Crystal	Case	Method	Remark	Se 3d core-level shift relative to the perfect crystal [eV]
zinc selenide	As_Se defect, charge -1, atom: Se with 4 Zn at 2.43 to 2.49 Å, 4.0 Å from the defect	PBEsol ΔSCF on r2SCAN geometries	such values missed their lab check, which had only other elements	-0.38